{"compound": "amorphous HfO2 with 6.7 OH/nm²", "system": "reaction O-H* + Hf(OtBu)4 → O-Hf(OtBu)3* + tBuOH (Hf(OtBu)4 = tetrakis(tert-butoxo)hafnium) at a full inhibitor layer of ethanol (bound by EtOH + OH* → C2H5O* + H2O; 5.9 per nm²), 1.19 nm² supercell", "method": "HSE06-D3(BJ)//r2SCAN+rVV10", "remark": "not checked against measurements; a lower path may exist; from a constrained structure, not a true saddle; one patch of a glass that a learned potential made", "ΔE‡ relative to the separated reactants [eV]": 4.72, "E_TS(inhibited) − E_TS(uninhibited), each at its best site [eV]": 6.85}
{"compound": "amorphous SiO2 with 4.1 OH/nm²", "system": "reaction O-H* + MoO2Cl2 → O-MoO2Cl* + HCl at a full inhibitor layer of (dimethylamino)trimethylsilane (bound by SiMe3(NMe2) + H* → SiC3H9* + C2H7N; 2.8 per nm²), 1.45 nm² slab cell, gas phase at 10 Pa", "method": "transition-state theory on rev-vdW-DF2//r2SCAN+rVV10", "remark": "not checked against measurements; one patch of a glass that a learned potential made; the slab has a lower form; with estimated vibrations", "log10 of the net turnover frequency in s⁻¹ at 250 °C, neglecting competing reactions": -10.5, "log10 of the net turnover frequency in s⁻¹ at 400 °C, neglecting competing reactions": -8.4, "log10 of the net turnover frequency in s⁻¹ at 550 °C, neglecting competing reactions": -7.0}
{"compound": "nitrogen-on-oxygen substitutional defect in amorphous indium-gallium-zinc oxide (In:Ga:Zn molar ratio of 1:1:2)", "system": "oxygen position formerly bound to one gallium (1.83 Å) and three zinc atoms (1.95, 1.97, 2.05 Å)", "method": "hybrid DFT (HSE06)", "remark": "a learned potential made the glass; not checked against measurements, and a related check on crystals missed; a single hole may be bound too weakly; one site in one model", "effective electron–electron correlation energy U [eV]": 0.26}
{"compound": "amorphous 3:1:1 indium-gallium-zinc oxide", "system": "O atom (bonded to 2 In and 2 Zn; 3.58 Å from the defect) at an O vacancy (charge 0; the missing O was bonded to 1 In and 3 Zn; nearest metals In at 1.2 Å, Zn at 2.0 Å, Zn at 2.4 Å, Zn at 2.8 Å and Zn at 3.3 Å)", "method": "LAK on r2SCAN geometries", "remark": "such values missed their lab check; a learned potential made the glass", "¹⁷O quadrupolar coupling constant C_Q [MHz]": -1.79}
{"compound": "elementary step Ti(CH3)F3* → TiF3* + CH3* on Al-terminated γ-phase TiAl(110)", "method": "r2SCAN+rVV10//rev-vdW-DF2", "remark": "this method puts whole depositions too far uphill; the energy of spin polarization is rev-vdW-DF2's; the slab's lower magnetic state isn't used", "reaction energy with each species adsorbed separately [eV]": 0.84}
{"compound": "O vacancy near the interface of SiO2 on Si3N4", "system": "a-SiO2 side, 0.4 Å from interface 1, site with 2 Si nearest neighbors", "method": "TASK", "remark": "one site in one model; the carrier is trapped on other atoms nearby; the same calculation in HSE06 missed its lab check", "U_eff (q = 0) [eV]": 3.68, "U_eff (q = -1) [eV]": 0.59}
{"compound": "amorphous 4:1:1 indium-gallium-zinc oxide", "system": "O atom (bonded to 1 In, 2 Ga and 1 Zn at 1.91 to 2.14 Å), quenched, defect-free, sample ID 4", "method": "DFT (r2SCAN)", "remark": "such values missed their lab check; a learned potential made the glass", "¹⁷O quadrupolar coupling constant C_Q [MHz]": 1.75, "quadrupole asymmetry parameter η": 0.47}
{"compound": "HfZrO4", "space_group": "Pc", "system": "interstitial H next to interstitial O, polar orthorhombic phase, Hf and Zr in alternate (001) planes, charge 0, spin 1/2, about C1 symmetry, nucleus: H with 1 O at 0.99 Å and 1 Zr at 2.27 Å, part of the defect, 3.2 Å from the atom with the most spin", "method": "hybrid DFT (HSE06)", "remark": "this charge is never the stable one", "¹H principal hyperfine coupling constant (smallest in magnitude) [MHz]": 0.70, "middle principal ¹H HFC value by magnitude [MHz]": 2.05, "largest-magnitude principal value of the ¹H hyperfine tensor [MHz]": 8.11}
{"compound": "surface reaction SiHCl2_ads → SiCl2_ads + H_ads on C54-type TiSi2(131) terminated by both Si and Ti atoms (axis convention a < b < c)", "method": "rev-vdW-DF2", "remark": "not checked against measurements", "reaction energy with each species adsorbed separately [eV]": -0.32}
{"compound": "gaseous (CF3)2C=CH2", "system": "name: hexafluoroisobutene", "method": "CCSD(T)//ωB97X-D3(BJ)", "remark": "not checked against measurements", "VDE of the anion [eV]": 0.78}
{"compound": "amorphous indium-gallium oxide (1:5 In:Ga)", "system": "O atom (bonded to 3 Ga; 2.75 Å from the defect) at interstitial H (charge -1; as H on metal; nearest metals Ga at 1.6 Å, Ga at 2.6 Å, Ga at 3.1 Å, Ga at 3.2 Å and Ga at 3.3 Å)", "method": "DFT (r2SCAN)", "remark": "such values missed their lab check; a learned potential made the glass; usually not the lowest form at this charge", "¹⁷O quadrupolar coupling constant C_Q [MHz]": 6.02, "quadrupole asymmetry parameter η": 0.47}
{"compound": "gas-phase reaction Zn(acac)2(NHMe2) → Zn(acac)2 + HNMe2", "system": "acac: acetylacetonato", "method": "a collision-limit estimate on ωB97M-V//PBE0-D3(BJ)", "remark": "not checked against measurements", "log10(k∞,max/s⁻¹) at 200 °C": 11.8, "log10(k∞,max/s⁻¹) at 300 °C": 12.8}
{"compound": "dissociation of adsorbed CH3C(CH2)OH into adsorbed CH3C(CH)OH and H on Rh(111)", "method": "rev-vdW-DF2", "stretched C-H bond length in the TS geometry (bond breaking) [Å]": 1.59, "magnitude of the imaginary frequency at the transition state in the rigid-slab approximation [cm^-1]": 800, "net Bader charge of the adsorbate at the transition state [e]": -0.13, "change in forward activation energy on including zero-point energy [eV]": -0.14}
{"compound": "Si(111), with one H on each top Si atom, after adsorbing 2.6 HF per nm²", "system": "1.15 nm² cell", "method": "r2SCAN+rVV10", "remark": "a rebuilt layer, which a real surface needn't reach", "average Bader charge before modification on lifted surface Si bonded to 3 added F [e]": -0.01, "mean Bader charge after the modification, lifted surface Si bonded to 3 F of the added atoms [e]": 2.10, "bond length d_avg before modification (unbroken backbonds to Si neighbors, lifted surface Si coordinated to 3 added F) [Å]": 2.346, "final (post-modification) average length of the surviving Si–Si back bonds of a lifted surface Si that has gained 3 F from the added atoms [Å]": 2.321}
{"compound": "4H-silicon carbide", "system": "Sn in an interstitial position (Sn_i), in the lowest-energy configuration along its migration path", "method": "hybrid DFT (HSE06)", "remark": "a rival form or path lies close; not checked against measurements", "defect relaxation volume in charge state +2 at E_F = E_VBM [Å³]": 20.5, "V_rel (q = +2, E_F = CBM) [Å³]": 21.2}
{"compound": "free-standing ZrO2 slab (parent phase: antipolar orthorhombic Pbca, orientation: (100), cation layers: 5)", "system": "Miller indices referred to a 10.1 × 5.3 × 5.1 Å cell, clean surface", "method": "r2SCAN on r2SCAN+rVV10 geometries", "remark": "not checked against measurements; it may have no barrier to the lower form; only metastable", "surface energy (mean of both faces) [J/m^2]": 1.93, "energy with respect to the bulk monoclinic (P21/c) phase [meV per cation]": 686.0, "abs(E_vac(top face) − E_vac(bottom face)) [eV]": 0.06}
{"compound": "Se-site NH2 substitutional in a freestanding trigonal-prismatic (2H) MoSe2 monolayer", "method": "rev-vdW-DF2", "lowest-energy charge state for a mid-gap Fermi level [e]": 1}
{"compound": "interstitial C at the coincidence interface of Al3Sc(111) with O-terminated α-quartz SiO2(0001)", "system": "one solute atom per 0.87 nm², matched at 3:4 surface cells, rotated by 30°, SiO2 strained by 1.7% and 1.7%", "method": "RPBE", "remark": "the same calculation in r2SCAN missed its lab check; an idealized interface, with no sites tried inside the SiO2; the partner has distorted; a lower structure may exist; the fracture surfaces are metastable; the conductor would break within itself first; the bare oxygen-rich face may have a lower form", "change in ideal work of separation per segregant atom, Rice-Wang thermodynamic model, segregant on the Al3Sc fracture surface (negative if embrittling) [eV]": 0.10}
{"compound": "a free-standing (10-10) film of 6 cation layers cut from wurtzite (P63mc) AlN", "system": "2×1 cell, with 2 HF taken up on each face per 31 Å² cell", "method": "r2SCAN+rVV10", "remark": "not checked against measurements", "interlayer relaxation between cation layers 1 and 2 relative to the bulk (numbered from the surface, averaged over both faces) [%]": 0.2, "interlayer relaxation between cation layers 2 and 3 relative to the bulk (numbered from the surface, averaged over both faces) [%]": 0.0, "interlayer relaxation between cation layers 3 and 4 relative to the bulk (numbered from the surface, averaged over both faces) [%]": 0.0}
{"compound": "one Na atom on free-standing graphene with a single C vacancy under 2% biaxial tensile strain", "method": "r2SCAN+rVV10", "remark": "this method missed its lab check; the saddle is unconfirmed", "energy at the penetration transition state, referenced to the free atom [eV]": 2.68, "transition-state energy for passing through the sheet, relative to bulk Na [eV]": 3.81}
{"compound": "the gas-phase ligand exchange Ta(CH3)3Cl2 + AlH3 → TaH(CH3)2Cl2 + AlH2(CH3)", "method": "r2SCAN-D4//ωB97X-D3(BJ)", "remark": "not checked against measurements; one step's saddle wasn't found in DFT", "298 K enthalpy of the transition structure for elementary step 2 of 2 on the singlet PES relative to infinitely separated reactants [kJ/mol]": -51.6}
{"compound": "gas-phase ion-pair formation e⁻ + Hf(OiPr)3 → Hf(OiPr)2⁺ + OiPr⁻ + e⁻", "method": "ωB97M-V//ωB97X-D3(BJ)", "remark": "not checked against measurements", "thermochemical threshold at 0 K [eV]": 9.22}
{"compound": "interstitial hydrogen in amorphous InGaZnO4", "system": "mean over samples, E_F = E_c, versus ½H2", "method": "HSE06 (relaxed in HSE06)", "remark": "a learned potential made the glass; not checked against measurements", "site-minimum formation energy, charge +1 [eV]": -1.03, "minimum formation energy across sites in the -1 charge state, excluding non-hydride configurations at -1 [eV]": 0.60}
{"compound": "the hcp Ru(0001) / about 10 Å of melt-quenched Ta / hcp Ru(0001) junction", "system": "the lowest in energy of 3 small samples, listed from the bottom up, close-packed rows parallel", "method": "LAK + Landauer transport", "remark": "the same calculation in r2SCAN missed its lab check on sharp joins of pure metals; a learned potential made the glass", "specific resistance [fΩ m²]": 2.30, "1 − T̄ (T̄ = mean electron transmission probability) [%]": 79.6, "Landauer conductance divided by cross-sectional area [×10¹⁵ S/m²]": 0.3462}
{"compound": "the reaction CH3NH* → CH3N* + H* on Mo/N-terminated β-Mo2N(001)", "method": "harmonic transition-state theory on RPBE//rev-vdW-DF2", "log10(k_1/s⁻¹), forward step, T = 200 °C": 1.2, "log10(k_1/s⁻¹), forward step, T = 300 °C": 3.3, "log10(k_1/s⁻¹), forward step, T = 400 °C": 4.8, "log10 of the reverse rate coefficient in s⁻¹ per surface site at 300 °C, for unit coverages of the reacting species": 0.0}
{"compound": "amorphous Ga-Zn oxide (Ga:Zn = 5:1)", "system": "O atom (bonded to 3 Ga at 1.87 to 1.89 Å), defect-free, quenched sample 1", "method": "DFT (r2SCAN)", "remark": "such values missed their lab check; a learned potential made the glass", "¹⁷O quadrupolar coupling constant C_Q [MHz]": 6.32, "quadrupole asymmetry parameter η": 0.34}
{"compound": "the gas-phase dissociation SiH3(nPr)⁺ → SiH3⁺ + nPr", "method": "ωB97M-V//ωB97X-D3(BJ)", "remark": "not checked against measurements", "D(0 K) [eV]": 1.99}
{"compound": "HfOF⁺ + F + 2e⁻ channel in electron ionization of gaseous HfOF2", "method": "B2GP-PLYP-D3(BJ)//ωB97X-D3(BJ)", "remark": "not checked against measurements", "thermochemical threshold at 0 K [eV]": 14.07}
{"compound": "La7Rh3", "space_group": "P6_3mc, No. 186", "system": "r2SCAN-relaxed structure", "method": "r2SCAN with spin–orbit coupling + Boltzmann transport with a constant mean free path", "remark": "the same calculation in r2SCAN missed its lab check", "normal Hall coefficient at 295 K (low field along a, negative for n-type conduction) [×10⁻¹⁰ m³/C]": 2.16, "ordinary Hall resistivity per unit field ρ_H/B at 295 K for weak B along c (negative for electron-like conduction) [×10⁻¹⁰ m³/C]": 3.72, "orientation-averaged normal Hall coefficient at 295 K (low field, negative for n-type conduction) [×10⁻¹⁰ m³/C]": 2.68}
{"compound": "Cl/Mo(100) with 7.6 Cl atoms nm⁻² adsorbed on the originally clean surface", "system": "reaction Cl(g) → Cl(surface), 0.79 nm² surface cell", "method": "rev-vdW-DF2//r2SCAN+rVV10", "remark": "r2SCAN+rVV10 missed its lab check; r2SCAN+rVV10's magnetism here may be an artefact", "mean reaction energy between zero coverage and this coverage [eV]": -4.44}
{"compound": "gold", "space_group": "Fm-3m, No. 225", "system": "free-standing 1.52 nm diameter [110] nanowire, 30 atoms per unit cell", "method": "DFT (r2SCAN)", "remark": "not checked against measurements", "formation energy per atom relative to the parent bulk crystal at 0 K [eV per atom]": 0.291, "excess energy per unit nominal surface area at 0 K [J/m^2]": 1.01}
{"compound": "aqueous-phase [RuO2F(OH)(H2O)]", "system": "trigonal bipyramidal, triplet", "method": "ωB97M-V/SMD//B3LYP-D4 with 12 explicit outer waters", "summed IAO partial charge of the outer waters [e]": 0.23}